{"compound": "Zn3Sr", "space_group": "Pmmn, orthorhombic", "system": "(100) slab, 4.3 Å thick film", "method": "r²SCAN", "remark": "doubtful", "density of states within about 0.2 eV of the Fermi level [states/eV per atom]": 0.706}